With r²SCAN+rVV10, we obtain for rearranged bare C54-TiSi2(001) carrying 30.6 adsorbed F per nm² (cell area 1.57 nm²) (remark: a rebuilt layer, which a real surface needn't reach; from a provisional projection) a mean ICOHP of the intact back bonds to Si, Ti before the modification (surface Si bonded to 1 F of the added atoms) of -2.84 eV and a mean ICOHP of the intact back bonds to Si, Ti after the modification (surface Si bonded to 1 F of the added atoms) of -2.97 eV.